First-principles data

[r2SCAN+rVV10] phosphosilicate glass with one P to eight Si (modelled as Si32P4O74), reaction P-O + HCl → P-Cl + H-O of one molecule with one P-O bond, at one 1.58 Å bond picked for a low product, with the attacked P bonded to 4 O, and the leaving O to 1 P and 1 Si at an angle of 143° to the bond, at the transition state (remark: the glass is a bond-switching model): Bader charge on the attacked P atom = 3.41 e, Bader effective charge of the departing O atom = -1.44 e, q_Bader(Cl of the molecule) = -0.58 e, q_Bader(transferred H) = 0.63 e